DFT results

* geikielite (MgTiO3) (R-3), Te substituting for Ti, 1 in 8: AM05 (remark: doubtful: it includes the strain energy of another functional's geometry) ΔE_sub 7.31 eV
* CaAg₂In₂ (Fmmm), Sc substituting for Ca, 1 in 6: PET-OMAD-S (machine-learned potential) ΔE_sub 0.77 eV
* rock-salt HfC (Fm-3m), Br substituting for C, 1 in 16: optB88-vdW (remark: doubtful: it includes the strain energy of another functional's geometry) ΔE_sub 3.13 eV
* TiCu3Al2 (P63/mmc), In substituting for Al, 1 in 12: LDA (remark: doubtful: it includes the strain energy of another functional's geometry) ΔE_sub 0.86 eV
* Ta₂V₂C₃ (P-1), Hf substituting for Ta, 1 in 10: HSE06 ΔE_sub -0.40 eV
* Sr₂CaAu₂ (P4/mbm), Cd substituting for Ca, 1 in 6: r2SCAN ΔE_sub -0.03 eV
* ZrPdIn₅ (P4/mmm), Pt substituting for Pd, 1 in 4: PBEsol ΔE_sub -0.01 eV
* Rh₂CuGe (Fm-3m), Fe substituting for Rh, 1 in 16: r2SCAN ΔE_sub 1.24 eV
* SnGeSi₄ (P-3m1), Ga substituting for Sn, 1 in 6: r2SCAN ΔE_sub -0.57 eV
* SrCu₂O₃ (Cmmm), Cd substituting for Sr, 1 in 6: BLYP ΔE_sub 4.81 eV
* scheelite-type barium tungstate, Ag substituting for W, 1 in 4: r2SCAN+rVV10 ΔE_sub 14.71 eV
* Ta5W3 (P4/mmm), Pb substituting for Ta (site 3 of 3), 1 in 20: PBEsol ΔE_sub 2.29 eV
* CaMgSc4O8 (R3m), Ti substituting for Sc (4-fold site), 1 in 16: SevenNet-0 (machine-learned potential) ΔE_sub 1.24 eV
* wolframite InTaO4 (P2/c), Ge substituting for Ta, 1 in 4: MS-B86bl (remark: doubtful: it includes the strain energy of another functional's geometry) ΔE_sub 6.62 eV
* Ta2Sn2S7Se (P3m1), Sb substituting for S (site 1 of 7), 1 in 28: r2SCAN+D3(BJ) ΔE_sub 2.42 eV
* Sn₂GeSi₂ (C2/m), Sb substituting for Ge, 1 in 6: PBEsol ΔE_sub 0.73 eV
* Ti₄C₂GeSn (P-6m2), Mg substituting for Sn, 1 in 4: r2SCAN (remark: doubtful) ΔE_sub 0.27 eV
* SrCaLa₂In₄ (R-3m), Sn substituting for In (14-fold site), 1 in 16: PBEsol ΔE_sub -0.48 eV
* Ga₃AlSb₄ (Amm2), Te substituting for Sb (next to 4 Ga), 1 in 16: r2SCAN (remark: doubtful) ΔE_sub 0.49 eV
* molybdenum mononitride (P6₃/mmc), Zr substituting for Mo (site 1 of 2), 1 in 36: r2SCAN (remark: doubtful) ΔE_sub -2.38 eV
* In₃AlAs₂Sb₂ (Pmm2), Sn substituting for As (next to 4 In), 1 in 8: LDA (remark: doubtful: it includes the strain energy of another functional's geometry) ΔE_sub 1.05 eV
* Pd2SbTe3 (P-3), Bi substituting for Sb, 1 in 6: r2SCAN ΔE_sub -0.03 eV
* antimony sulfoiodide (C2/m), N substituting for S, 1 in 12: rVV10 ΔE_sub 2.64 eV
* Cd4ZnS5 (I-4), As substituting for S (next to 4 Cd), 1 in 15: PET-OMat-S (machine-learned potential) ΔE_sub 2.03 eV
* ferroelectric orthorhombic hafnium oxide, Sn substituting for Hf, 1 in 8: HSE06 (remark: doubtful) ΔE_sub 6.33 eV
* MoAl₁₂ (Im-3), Nb substituting for Al, 1 in 48: SCAN+rVV10 (remark: doubtful: it includes the strain energy of another functional's geometry) ΔE_sub 0.43 eV
* Zr3AlC2 MAX phase (P63/mmc), Pd substituting for Al, 1 in 6: OFR2 (remark: doubtful: it includes the strain energy of another functional's geometry) ΔE_sub 0.12 eV
* Ti6CO2 (P-31m), N substituting for O, 1 in 6: LAK (remark: doubtful: it includes the strain energy of another functional's geometry) ΔE_sub 1.87 eV
* L12 Ni3Ge (Pm-3m), Be substituting for Ge, 1 in 8: optPBE-vdW (remark: doubtful: it includes the strain energy of another functional's geometry) ΔE_sub 0.52 eV
* CaNi₄B (P6/mmm), Ga substituting for B, 1 in 6: PBEsol ΔE_sub 1.27 eV
* Ga₅AlP₄As₂ (Pm), Sb substituting for P (site 1 of 4), 1 in 8: PET-OMAD-S+D3(BJ) (machine-learned potential) ΔE_sub 0.93 eV
* Mn2CoGa (F-43m), Ti substituting for Co, 1 in 8: PBEsol (remark: doubtful) ΔE_sub 0.86 eV